Computed values

compound, space group, theory, formation energy [eV/atom]
ordered CuIn0.5Al0.5O2, "P-3m1, trigonal", SevenNet-0 (machine-learned potential), -1.54